DFT results

Q: What does DFT-r2SCAN give for interstitial N at the metastable form of the coincidence interface of NiAl(110) with N-terminated wurtzite AlN(000-1) (1 solute per 0.93 nm², 8:11 surface unit cell match, twist angle 12.4°, AlN strain 3.7% and -2.7%) (remark: not checked against measurements; an idealized interface, with no sites tried inside the AlN; the clean interface may be only metastable)?
A: The most negative segregation energy from an interstitial site in bulk NiAl (negative if segregation is favoured) is -1.72 eV.

Task: estimate the DFT-PBEsol result for O_i at the Σ5 (310)[001] STGB of CsCl-type NiAl (Γ = 1/0.78 atoms/nm²) (remark: not checked against measurements).
Answer: most negative segregation energy from an interstitial site in bulk NiAl (negative if segregation is favoured) -1.88 eV

Q: What does DFT-PBEsol give for interstitial H at the coincidence interface of NiAl(110) with Ta-terminated WC-type TaN(0001) (one solute atom per 1.51 nm², matched at 13:20 surface cells, rotated by 16.1°, TaN strained by 1.5% and -0.6%) (remark: not checked against measurements; an idealized interface, with no sites tried inside the TaN)?
A: The most negative segregation energy from an interstitial site in bulk NiAl (negative if segregation is favoured) is -0.83 eV.